Computed values

C10H11ClN2O2S in P-1 by r2SCAN+rVV10 → C24 -1.9 GPa, C25 2.3 GPa, C26 -4.3 GPa, C34 5.8 GPa, C35 -4.0 GPa, C36 -1.6 GPa
Na2Cu2Si4O11·2H2O in #2 by r²SCAN → C45 -4.5 GPa, C46 -13.5 GPa, C56 13.7 GPa
FGeLaMg in #129 by r²SCAN → C11 155 GPa, C12 30.3 GPa, C13 51.9 GPa, C33 105 GPa, C44 55.6 GPa, C66 47.9 GPa
F6MgMn4O4 in #1 by r2SCAN+U → C44 43.9 GPa, C55 63.3 GPa, C66 26.3 GPa, C14 3.1 GPa, C15 -6.0 GPa, C16 -11.5 GPa